DFT results

According to TASK, V_O near the SiO<sub>2</sub>/Si<sub>3</sub>N<sub>4</sub> interface (2.6 Å from interface 2 in a-SiO<sub>2</sub>, coordinated by 2 Si) (remark: one site in one model; a metastable level in HSE06; not converged with the cell's size; the same calculation in HSE06 missed its lab check) has a transition level above valence band of amorphous Si3N4 (+2/+1) of 0.82 eV.